Calculated properties

Within r²SCAN, Ag2Cd3(P2O7)2 (P-1) is found to have a convex hull distance ΔE_hull of 0.0 meV per atom, a cohesive energy of 4.64 eV per atom and a ρ_calc of 5.23 g/cm3.
Within r²SCAN, Mg₃Ni₄In₂ (P3̄m1) is found to have an unscreened Drude plasma energy of 5.45 eV, a minimum unscreened ħω_p over polarizations of 4.76 eV, a lowest plasmon frequency of 13.49 eV, a negative of the ratio of the real to the imaginary part of the permittivity at 633 nm of 0.18, an α_s (opaque sample) of 40 % and a luminous transmittance of a 10 nm thick film of 39 %.
Within r2SCAN+rVV10, C₁₃H₉Cl₂N₅O₂S (P1̄) is found to have a shortest C–Cl distance of 1.72 Å.
Within r²SCAN, CaLa₂Ni₈Pt (R3̄m) is found to have a Ca 3d projected DOS at the Fermi level (states/eV per Ca atom) of 0.14, a La 5d projected DOS at the Fermi level (states/eV per La atom) of 0.31, a La 4f projected DOS at the Fermi level (states/eV per La atom) of 0.039, a Ni 3d projected DOS at the Fermi level (states/eV per Ni atom) of 0.61 and a Pt 5d projected DOS at the Fermi level (states/eV per Pt atom) of 0.17.